Calculated properties

We ran r²SCAN on PdIn₆Ga₂O₈ (space group Fm-3m) and found that its Pd RMS displacement per axis at 0 K is 0.031 angstrom, its In RMS displacement per axis at 0 K is 0.035 angstrom, its Ga RMS displacement per axis at 0 K is 0.037 angstrom and its O RMS displacement per axis at 0 K is 0.055 angstrom.
When BaAgB₉O₁₅ (space group R3c) is calculated with r²SCAN, the Ag RMS displacement per axis at 0 K is 0.052 angstrom, the Ba RMS displacement per axis at 0 K is 0.042 angstrom, the B RMS displacement per axis at 0 K is 0.055 angstrom and the O RMS displacement per axis at 0 K is 0.061 angstrom.
We ran r²SCAN on epsilon-Cu₃Sb and found that its Cu RMS displacement per axis at 0 K is 0.052 angstrom and its Sb RMS displacement per axis at 0 K is 0.038 angstrom.
We ran r²SCAN on YAuIn (space group P-62m) and found that its Y RMS displacement per axis at 0 K is 0.040 angstrom, its Au RMS displacement per axis at 0 K is 0.035 angstrom and its In RMS displacement per axis at 0 K is 0.038 angstrom.
When KYTe₂ (space group R-3m) is calculated with r2SCAN+rVV10, the K RMS displacement per axis at 0 K is 0.064 angstrom, the Y RMS displacement per axis at 0 K is 0.043 angstrom and the Te RMS displacement per axis at 0 K is 0.040 angstrom.
We ran r²SCAN on Al2GeO5 (space group Cmcm) and found that its Al RMS displacement per axis at 0 K is 0.043 angstrom, its Ge RMS displacement per axis at 0 K is 0.033 angstrom and its O RMS displacement per axis at 0 K is 0.052 angstrom.
We ran r²SCAN on Sr₂LaPtO₆ (space group P2₁/c) and found that its Sr RMS displacement per axis at 0 K is 0.043 angstrom, its La RMS displacement per axis at 0 K is 0.033 angstrom, its Pt RMS displacement per axis at 0 K is 0.026 angstrom and its O RMS displacement per axis at 0 K is 0.062 angstrom.
We ran r²SCAN on ordered Sr₀.₅Ca₀.₅O₂ (space group C2) and found that its Sr RMS displacement per axis at 0 K is 0.039 angstrom, its Ca RMS displacement per axis at 0 K is 0.047 angstrom and its O RMS displacement per axis at 0 K is 0.062 angstrom.
We ran r²SCAN on KNa2P3O9 (space group P-1) and found that its K RMS displacement per axis at 0 K is 0.066 angstrom, its Na RMS displacement per axis at 0 K is 0.070 angstrom, its P RMS displacement per axis at 0 K is 0.046 angstrom and its O RMS displacement per axis at 0 K is 0.064 angstrom.
We ran r²SCAN on Al₃O₃(PO₄) (space group R3m) and found that its Al RMS displacement per axis at 0 K is 0.043 angstrom, its P RMS displacement per axis at 0 K is 0.037 angstrom and its O RMS displacement per axis at 0 K is 0.054 angstrom.
We ran r²SCAN on C15 YFe2 (space group Fd-3m) and found that its Y RMS displacement per axis at 0 K is 0.039 angstrom and its Fe RMS displacement per axis at 0 K is 0.045 angstrom.
When Gd₁₁Y₅O₂₄ (space group C2) is calculated with r²SCAN, the Gd RMS displacement per axis at 0 K is 0.030 angstrom, the Y RMS displacement per axis at 0 K is 0.035 angstrom and the O RMS displacement per axis at 0 K is 0.055 angstrom.